Ti2N2O (Cmc21, #36), +1.5% strain along [100], no Poisson relaxation
functional: GGA-PBEsol
remark: doubtful: the k-points may have missed a band edge, or a crossing of bands
mean electron mass: 0.95 m_e

Cu2Cd3P10 (R3m, #160), +1% strain along [1-100], no Poisson relaxation
functional: WC
remark: doubtful
mean electron mass: 0.22 m_e

CdZn2Al2O6 (R3m, #160)
functional: r2SCAN meta-GGA
mean electron mass: 0.34 m_e

RbNaPb2Cl6 (P4/mmm, #123), 1.5 GPa
functional: PBE+D3
mean electron mass: 0.81 m_e

WMoTe4 (P-6m2, #187), (0001)-plane biaxial strain: -2.25%
functional: GGA-PBE
mean electron mass: 0.40 m_e

Cs2PdF6 (Fm-3m, #225), +2% [111] uniaxial strain
functional: r2SCAN meta-GGA
mean electron mass: 3.32 m_e

InGa4AlN6 (P3m1, #156)
functional: mBJ
mean electron mass: 0.28 m_e

CuAg2TeS3I (Cm, #8)
functional: GGA-PBE
mean electron mass: 0.25 m_e

BAl5As6 (Pmm2, #25)
functional: GGA-PBEsol
mean electron mass: 0.32 m_e

W3MoSe8 (Imm2, #44), (001)-plane biaxial strain: +1%
functional: GFN1-xTB (tight binding)
remark: doubtful
mean electron mass: 0.82 m_e

LaTaO4 (P-4m2, #115)
functional: r2SCAN meta-GGA
mean electron mass: 0.87 m_e

Pb5S2Se3 (R-3m), +1.5% uniaxial strain along [11-20], other dimensions held
functional: GGA-PBE
remark: doubtful
mean electron mass: 0.15 m_e

KLi6BiO6 (R-3m, #166), +1.5% strain along [1-100], no Poisson relaxation
functional: GGA-PBE
mean electron mass: 0.50 m_e

GaB4N5 (R3m, #160), (10-10) plane strained biaxially by +2%, remaining dimensions unchanged
functional: GFN1-xTB (tight binding)
remark: doubtful
mean electron mass: 2.21 m_e

Cu2WS4, nanosheet
functional: PW91+U
mean electron mass: 1.25 m_e

Na5LiS6 (Amm2, #38)
functional: GGA-PBEsol
mean electron mass: 0.33 m_e

TlO4Cl (F-43m, #216)
functional: GGA-PBE
mean electron mass: 0.79 m_e

In2GaAlO6 (R3), -2.25% uniaxial strain along [1-100]
functional: GGA-PBEsol
mean electron mass: 0.23 m_e

YBO3 (Pm-3m, #221)
functional: TPSS
mean electron mass: 0.48 m_e

TiSi6C7 (R3m), +1.5% uniaxial strain along [0001]
functional: GFN1-xTB (tight binding)
mean electron mass: 1.77 m_e

AlScO3 (P3m1, #156)
functional: DFT-LDA
mean electron mass: 0.46 m_e

CSiO4 (I41md, #109), +1.2% [110] uniaxial strain
functional: mBJ
mean electron mass: 0.49 m_e

SnSi3C4 (P-43m), +0.8% uniaxial strain along [111]
functional: GFN1-xTB (tight binding)
mean electron mass: 0.52 m_e

Nb2MnCoSb2 (R3m, #160)
functional: r2SCAN meta-GGA
mean electron mass: 0.31 m_e